Simulation summary

Formula & Space group & Functional & Result \\
\hline
LiVMo$_3$O$_{12}$ (lithium vanadium molybdenum oxide) & P1, no. 1 & HSE06 & computed least direct gap 3.37 eV \\
LuBeF$_5$ (lutetium beryllium fluoride) & C2/c, no. 15 & r2SCAN & density 4.51 g/cm³; cohesive energy 5.75 eV/atom \\